Simulation summary

Calculations on monoclinic Ba2LaTaO6 (C2/m) (biaxial ε∥ = -2%, (001) plane) with DFT-PBEsol yield a volume per atom of 15.7 Å^3/atom. Calculations on rock-salt scandium monosulphide (Fm-3m) with optB88-vdW yield an elastic stiffness c44 of 36.02 GPa, a Poisson's ratio (Hill) of 0.265, a polycrystalline longitudinal sound velocity of 7.090 km/s, a polycrystalline shear wave velocity of 4.007 km/s and an elastic Debye temperature θD of 508.1 K. Calculations on rhombohedral B2PSb (R3m) with PET-OMat-S (machine-learned potential) yield a volume per atom of 15.0 Å^3/atom. With DFT-PBE, we obtain for Ga2TeS (R-3m) a volume per atom of 22.1 Å^3/atom.